Computed values

Formula  Symmetry  Functional  Result  experiment
TaI3Br2  P63/mmc  optB86b-vdW  formation energy from the elements -0.55 eV atom⁻¹  -
FePt3H  Pm-3m  r2SCAN  net magnetic moment μ 0.00 μ_B/atom  -
mercuric oxide  Pbcm, orthorhombic  r2SCAN+rVV10  calculated density 10.61 g/cc; energy relative to the most stable decomposition products 78 meV/atom; cohesive energy (E_coh) 2.17 eV atom⁻¹  HgO (Pnma): cohesive energy = 400 kJ/mol (heats of formation); HgO (montroydite, orthorhombic, Pnma): density = 11.1 g/cm³ (277 K)
Ag2Sr4C6Se5  R32, rhombohedral  r2SCAN+rVV10  net magnetic moment μ 0.00 μ_B/atom  -
MnLiSe2  I-42d, tetragonal  r2SCAN  formation energy from the elements -0.91 eV atom⁻¹  -
Mn2NiGe2  P21/m  a learned potential, which relaxed it where DFT didn't  volume from machine-learning force field relaxation without DFT refinement 13.86 A^3/atom; formation energy ΔEf predicted by a machine-learned interatomic potential (MLIP) for its own relaxed structure -0.174 eV atom⁻¹; energy relative to competing phases after MLIP-only relaxation 82 meV/atom  -
Sn2Hf5S12  C2/m, monoclinic  r2SCAN+rVV10  formation energy from the elements -1.52 eV atom⁻¹  -
WOsLiO6  P-421m, tetragonal  r2SCAN+U  net magnetic moment μ 0.00 μ_B/atom  -
SnCo4Mn2Si  P4/mmm, tetragonal  PBE  formation energy from the elements -0.24 eV atom⁻¹  -
FeRuTe4  P21/c  r2SCAN  shear modulus G 84 GPa; elastic modulus 199 GPa  -
RhO(OH)  R3m  r2SCAN+rVV10  cell volume per atom 9.2 A^3/atom  -
Ga2Fe2SiN5  C2, monoclinic  r2SCAN  cell volume per atom 10.9 A^3/atom  -